{"compound": "CuGaHfPd", "space_group": "F-43m, no. 216", "method": "GGA-PBEsol", "average volume per atom [Å³ per atom]": 15.2}
{"compound": "Al₂CaNiPt₂", "space_group": "Cmmm, no. 65", "method": "GGA-PBEsol", "polycrystalline longitudinal sound velocity [km/s]": 5.129, "transverse sound velocity vt of the polycrystalline aggregate [km/s]": 2.911, "ΘD (elastic) [K]": 379.2}